Computed values

r2SCAN predicts that HfRuRhZn (Pmmm) has a mean ε2 over 800–2500 nm (interband only, no Drude term) of 28.
r2SCAN gives TiMnC (P-62m) a dNN(Mn–C) of 2.05 angstrom and a dNN(Ti–C) of 2.29 angstrom.
r2SCAN+U gives NaNiF3 (Pnma) an avg. Bader vol. (Na) of 7.9 Å³, an avg. Bader vol. (Ni) of 8.7 Å³ and an avg. Bader vol. (F) of 13.3 Å³.
r2SCAN predicts that BaGa3Pd2 (Cmcm, No. 63) has a per-atom electron population of the occupied Ba(5p) states of 5.9, a barycentre of the filled part of the Ba 5p band referenced to the Fermi energy of -13.76 eV, a per-atom electron population of the occupied Pd(4d) states of 9.3, a barycentre of the filled part of the Pd 4d band referenced to the Fermi energy of -3.51 eV, a per-atom electron population of the occupied Ga(4s) states of 1.2 and a barycentre of the filled part of the Ga 4s band referenced to the Fermi energy of -6.59 eV.
r2SCAN predicts that Al4GaNi2 (R-3m, No. 166) has an avg. Bader vol. (Ni) of 26.4 Å³, an avg. Bader vol. (Ga) of 21.4 Å³ and an avg. Bader vol. (Al) of 8.8 Å³.
r2SCAN gives HoMn12 (I-4m2, No. 119) a D(EF) of 0.35 per eV per atom.
r2SCAN predicts that Cu2S6Ta3 (Cmc21, No. 36) has a volume of 17.3 Å^3/atom.
r2SCAN predicts that KIr(PO4)2 (C2/m) has a magnetic moment of 0.00 μB/atom.
r2SCAN gives La2ScSn2 (Immm, No. 71) a magnetic moment of 0.00 μB/atom.
HSE06 predicts that In2Te3 (P61) has a computed direct band gap of 1.58 eV, a computed fundamental gap including spin–orbit effects of 1.32 eV and a computed minimum direct band gap with spin-orbit coupling of 1.35 eV. Measurements on In2Te3 (F-43m) find a smallest direct gap of 1.14 eV (298 K) and a band gap of 1.0 eV (298 K).
r2SCAN+U gives MgCoP2O7 (P21/c) a largest sphere-integrated spin magnetic moment of 2.64 Bohr magnetons, a splitting between spin-up and spin-down bands averaged over the top 1 eV of filled states of 0.014 eV, an average spin splitting in the lowest 1 eV of unoccupied states of 0.002 eV and an altermagnetic stabilisation energy, min E_other − min EAM of -0.1 meV per magnetic atom.
r2SCAN predicts that EuO6SrTiZr (F-43m, No. 216) has an E_form of -3.48 eV per atom.
r2SCAN predicts that CN2S3Y6 (C2/m, No. 12) has a shear modulus of 82.8 GPa, a modulus of elasticity in tension of 202 GPa, a Poisson's coefficient ν of 0.22, a density of 5.12 g/cm³, a hydrostatic bulk modulus of 121 GPa and an A^U of 0.21.
r2SCAN gives In3Ir2TiZr2 (Amm2, No. 38) a lightness in the CIE L*a*b* color space of 80, a color coordinate a* of 2, a CIELAB b* of 4 and a C* (CIELAB color) of 4.
r2SCAN+rVV10 gives CuS2Sb (Pnma, No. 62) a mean Bader charge on copper atoms of 0.49 e, a mean Bader charge on antimony atoms of 1.26 e and a mean Bader charge on sulfur atoms of -0.88 e.
r2SCAN gives AlRu3Sc4 (R-3m, No. 166) a reflectance at 450 nm of 41 %, a reflectance at 550 nm of 43 %, a reflectance at 633 nm of 51 % and a reflectance at 650 nm of 52 %.
r2SCAN predicts that ClK3O4 (Immm, No. 71) has a volume of 21.1 Å^3/atom.
r2SCAN+rVV10 gives AgAlCs2Sb2 (Ibam, No. 72) a band center ε_5s − E_VBM of occupied Sb states of -8.83 eV, a per-atom electron population of the occupied Sb(5p) states of 4.2 and a band center ε_5p − E_VBM of occupied Sb states of -2.03 eV.
r2SCAN+rVV10 predicts that BaCuDyTe3 (Cmcm, No. 63) has a conduction-band effective mass of 0.49 mₑ.
r2SCAN predicts that NiSn4 (Ccce, No. 68) has a spectral extent of optical hyperbolicity of 0.00 eV and a mean ε2 over 800–2500 nm (interband only, no Drude term) of 63.
r2SCAN+rVV10 predicts that CuScSeSrTe2 (Cmcm, No. 63) has a per-atom electron population of the occupied Cu(3d) states of 9.8, a band center ε_3d − E_VBM of occupied Cu states of -2.42 eV, a per-atom electron population of the occupied Sc(3d) states of 1.7, a band center ε_3d − E_VBM of occupied Sc states of -2.79 eV, a per-atom electron population of the occupied Te(5s) states of 1.8 and a band center ε_5s − E_VBM of occupied Te states of -11.24 eV.
r2SCAN gives Sc4Ni5Al (P4/mmm) a 11 component of the elastic stiffness tensor in Voigt notation of 171 GPa, a 12 component of the elastic stiffness tensor in Voigt notation of 101 GPa, a 13 component of the elastic stiffness tensor in Voigt notation of 91.9 GPa, a 33 component of the elastic stiffness tensor in Voigt notation of 203 GPa, a 44 component of the elastic stiffness tensor in Voigt notation of 51.7 GPa and a 66 component of the elastic stiffness tensor in Voigt notation of 65.2 GPa.
r2SCAN+rVV10 gives C9H5ClN2O2 (P-1) an energy separation between the two highest valence bands of 0.07 eV.
r2SCAN gives F10OSb2Tl2 (P2/c, No. 13) a dNN(Sb–F) of 1.91 angstrom, a dNN(Sb–O) of 1.93 angstrom and a dNN(Tl–F) of 2.68 angstrom.